optB88-vdW on rev-vdW-DF2 geometries gives an ordered monolayer of the carboxylic acid C7H5F9O2 (R-COOH → RCOO* + ½ H2, R = 1H,1H,2H,2H-perfluorohexyl) on pristine Cu(111) (2.6 molecules/nm², 1 per cell) (remark: not checked against measurements) a reaction energy per molecule relative to the uncoated surface and gas-phase molecules (negative = favorable) of -1.19 eV.